Simulation summary

r²SCAN run on ZrMn₆Sn₆ [P6/mmm, No. 191] finished: width of the hyperbolic range of photon energy = 0.00 eV, chroma C* = 2, lightness L* = 78.8, redness a* = -1, yellowness b* = 2, least plasma energy over polarisations = 1.65 eV
r2SCAN+rVV10 run on ordered Hg₀.₇₅Cd₀.₂₅Te [P-43m, No. 215] finished: width of the hyperbolic range of photon energy = 0.00 eV, chroma C* = 9, lightness L* = 68, redness a* = 1, yellowness b* = 9, share of sunlight that a flat surface absorbs = 66 %
r²SCAN run on Co₆Si₂B [P-62m, No. 189] finished: width of the hyperbolic range of photon energy = 0.00 eV, chroma C* = 4, lightness L* = 76.3, redness a* = 1, yellowness b* = 4, least plasma energy over polarisations = 0.75 eV
r2SCAN+rVV10 run on ordered FeGe₀.₅Si₀.₅ [P4/mmm, No. 123] finished: width of the hyperbolic range of photon energy = 0.00 eV, chroma C* = 5, lightness L* = 77, redness a* = 4, yellowness b* = 3, least plasma energy over polarisations = 3.64 eV
r²SCAN run on TiNb₃N₄ [Pm-3m, No. 221] finished: width of the hyperbolic range of photon energy = 0.00 eV, chroma C* = 7, lightness L* = 96, redness a* = -2, yellowness b* = 7, least plasma energy over polarisations = 9.75 eV
r²SCAN run on La₂CoSn₄ [Amm2, No. 38] finished: width of the hyperbolic range of photon energy = 0.00 eV, chroma C* = 4, lightness L* = 76, redness a* = 1, yellowness b* = 4, least plasma energy over polarisations = 1.33 eV
r2SCAN+rVV10 run on Ca₆Zn₂In [P-62m, No. 189] finished: width of the hyperbolic range of photon energy = 0.00 eV, chroma C* = 4, lightness L* = 83, redness a* = -2, yellowness b* = 3, least plasma energy over polarisations = 1.68 eV
r²SCAN run on Pr₃HfSb₅ [P6₃/mcm, No. 193] finished: width of the hyperbolic range of photon energy = 0.00 eV, chroma C* = 2, lightness L* = 77.1, redness a* = -1, yellowness b* = 2, least plasma energy over polarisations = 1.90 eV
r²SCAN run on AuSnTe [Pca2₁, No. 29] finished: width of the hyperbolic range of photon energy = 0.00 eV, chroma C* = 3, lightness L* = 80, redness a* = 3, yellowness b* = -1, least plasma energy over polarisations = 3.56 eV
r²SCAN run on tetragonal Zr₂Cu finished: width of the hyperbolic range of photon energy = 0.00 eV, chroma C* = 6, lightness L* = 81, redness a* = -3, yellowness b* = -5, least plasma energy over polarisations = 3.50 eV
r²SCAN run on Hf₃AlC₂ MAX phase finished: width of the hyperbolic range of photon energy = 0.00 eV, chroma C* = 1, lightness L* = 73, redness a* = 0.00, yellowness b* = 1, least plasma energy over polarisations = 1.89 eV
r²SCAN run on Zr₃Si [P4₂/n, No. 86] finished: width of the hyperbolic range of photon energy = 0.00 eV, chroma C* = 5, lightness L* = 78, redness a* = 1, yellowness b* = 5.2, least plasma energy over polarisations = 1.40 eV
r²SCAN run on perovskite LaTiO₃ [Pnma, No. 62] finished: width of the hyperbolic range of photon energy = 0.00 eV, chroma C* = 13, lightness L* = 45, redness a* = 1, yellowness b* = 13, share of sunlight that a flat surface absorbs = 75 %
r²SCAN run on HfNi12Zn3 [Im-3m] finished: width of the hyperbolic range of photon energy = 0.00 eV, chroma C* = 2, lightness L* = 84, redness a* = 0.00, yellowness b* = 2, least plasma energy over polarisations = 4.00 eV
r2SCAN+rVV10 run on NbNi₈ [I4/mmm, No. 139] finished: width of the hyperbolic range of photon energy = 0.00 eV, chroma C* = 2, lightness L* = 85, redness a* = 1, yellowness b* = -1, least plasma energy over polarisations = 4.10 eV
r2SCAN+rVV10 run on In₆Se₇ [P2₁/m, No. 11] finished: width of the hyperbolic range of photon energy = 0.00 eV, chroma C* = 3, lightness L* = 67, redness a* = 0.00, yellowness b* = -3, share of sunlight that a flat surface absorbs = 64 %
r2SCAN+rVV10 run on Y₄InTe₃ [Cmmm, No. 65] finished: width of the hyperbolic range of photon energy = 0.00 eV, chroma C* = 6, lightness L* = 65, redness a* = 1, yellowness b* = 6, least plasma energy over polarisations = 3.27 eV
r²SCAN run on Sc₄GeTe₃ [P2/c, No. 13] finished: width of the hyperbolic range of photon energy = 0.00 eV, chroma C* = 4, lightness L* = 67, redness a* = 0.00, yellowness b* = 4, least plasma energy over polarisations = 2.41 eV
r²SCAN run on La₄Ir₂Se [R-3m, No. 166] finished: width of the hyperbolic range of photon energy = 0.00 eV, chroma C* = 11, lightness L* = 62, redness a* = 6, yellowness b* = -9, share of sunlight that a flat surface absorbs = 52 %
r²SCAN run on C49 HfGe₂ finished: width of the hyperbolic range of photon energy = 0.00 eV, chroma C* = 3, lightness L* = 79.7, redness a* = 1, yellowness b* = 3, least plasma energy over polarisations = 2.45 eV
r2SCAN+rVV10 run on BaCuSn₂ [Cmcm, No. 63] finished: width of the hyperbolic range of photon energy = 0.00 eV, chroma C* = 4, lightness L* = 75, redness a* = 0.00, yellowness b* = 4, least plasma energy over polarisations = 2.65 eV
r²SCAN run on La₂Al₃Sn [P6/mmm, No. 191] finished: width of the hyperbolic range of photon energy = 0.00 eV, chroma C* = 2, lightness L* = 74, redness a* = 2, yellowness b* = -1, least plasma energy over polarisations = 2.63 eV
r²SCAN run on Hf₅C₄N [Immm, No. 71] finished: width of the hyperbolic range of photon energy = 0.00 eV, chroma C* = 2, lightness L* = 67.2, redness a* = 0.00, yellowness b* = 2, least plasma energy over polarisations = 3.94 eV
r²SCAN run on BiMn₂O₆ [P-31m, No. 162] finished: width of the hyperbolic range of photon energy = 0.00 eV, chroma C* = 9, lightness L* = 57, redness a* = -4, yellowness b* = -8, least plasma energy over polarisations = 1.83 eV